Simulation summary

With DFT-r2SCAN, we obtain for an H atom (of a hydroxyl; nearest O at 0.967 and 2.47 Å; its O has Ga at 2.02 Å (which has 5 O), Ga at 2.04 Å (5 O)) at interstitial H (charge -1; as a hydroxyl; nearest metals Ga at 2.4 Å, Ga at 2.5 Å, Ga at 2.9 Å, Ga at 3.0 Å and Ga at 3.2 Å) in amorphous GaZnO_x (Ga/Zn = 5/1) (remark: such values missed their lab check, which had only other elements; a learned potential made the glass; metals trap two of the electrons; includes a lasting rearrangement of the glass) a ²H NMR quadrupolar coupling parameter C_Q of 0.299 MHz and a η$_{Q}$ of 0.02. Calculations on the band of the bend of OH bonded to Si (mixed with the Si-O stretch of OH bonded to Si; the higher in wavenumber of 2 such; one mode per cell) at the reacting site before the step O-HfCl3* + MeNH2 → O-HfCl2(NHMe)* + HCl (earlier: HfCl4 binds at O-H and loses Cl as HCl) on α-cristobalite SiO$_{2}$(101) surface with 4.9 single silanol groups per nm² (1.6 nm² per periodic cell) with r2SCAN+rVV10 (remark: not checked against measurements) yield an integrated IR absorption intensity per cell, polarised along the surface normal of 52 km/mol. With RPBE on rescaled r2SCAN geometries, we obtain for an additional F atom in a-Ru$_{80}$P$_{20}$ (in one cell, at the highest saddle of the easiest endless path, with nearby atoms Ru 2.09, Ru 2.16, Ru 2.19, Ru 2.24 Å away, without zero-point energy) (remark: not checked against measurements; for H in metallic glasses such barriers are mostly above the measured ones; a learned potential made the glass) a permeation activation energy (per atom, referenced to gas-phase F$_{2}$) of 1.29 eV and an E$_{a}$,diff of 1.90 eV. Calculations on a Ga atom (neighbours O at 1.87, 1.93, 1.94 and 1.95 Å; H at 1.78 Å; nearest metal Ga at 3.02 Å; 1.78 Å from the defect) at an O vacancy holding two H (charge 0; as two H on metals; the missing O was bonded to 2 In, 1 Ga and 1 Zn; nearest metals Zn at 1.7 Å, Ga at 2.0 Å, In at 2.8 Å, In at 2.8 Å and In at 3.2 Å) in a-InGaZnO (In:Ga:Zn = 3:2:1) with r2SCAN ΔSCF (remark: not checked against measurements; a learned potential made the glass; includes a lasting rearrangement of the glass) yield a ΔE$_{B}$(Ga 2p) with respect to the pristine-film Ga average of -0.18 eV. Calculations on a shorted capacitor of polar (Pca21) Hf0.5Zr0.5O2 (001) between W(110) electrodes (8 cation planes thick, ordered alloy, bcc W strained to fit the film, single domain, polarization counted from cubic fluorite, with Ga in place of all the outermost cations and 1/2 O removed for each outermost cation at its top interface, polarized away from the top interface, planes counted from the interface that the polarization points away from) with r2SCAN+rVV10 (remark: not checked against measurements; an interface reacted) yield an average cation charge from Bader analysis in cation layer 1 of 1.48 e, an average cation charge from Bader analysis in cation layer 2 of 2.67 e, an average cation charge from Bader analysis in cation layer 3 of 2.68 e, an average cation charge from Bader analysis in cation layer 4 of 2.68 e, an average cation charge from Bader analysis in cation layer 5 of 2.68 e and an average cation charge from Bader analysis in cation layer 6 of 2.68 e. With DFT-r2SCAN, we obtain for Br at an interstitial site ($\mathrm{Br_{i}}$) in PtAl$_{2}$ [Fm-3m] (lowest-energy site, Br kicks out Pt and occupies its site, Br coordinated by 8 Al and 1 Pt, host Pt displaced off-lattice) (remark: rough, from a coarse k-mesh) a relaxation volume ΔV$_{rel}$ of 22.3 Å³. With r2SCAN with semicore states, we obtain for a Zn atom (bonded to 5 O at 2.00 to 2.25 Å) in amorphous In-Ga-Zn oxide (In:Ga:Zn = 2:1:3) (defect-free, quenched sample 6) (remark: such values missed their lab check; a learned potential made the glass) a nuclear quadrupole coupling constant C_Q of ⁶⁷Zn of 18.9 MHz. With DFT-PBEsol, we obtain for rock salt ZnO with S on 8.33% of the anion sites (stress-free, Zn48O44S4 cell) (remark: the same calculation in r2SCAN+rVV10 missed its lab check) a relative energy (wurtzite phase = 0) of 283.5 meV per formula unit.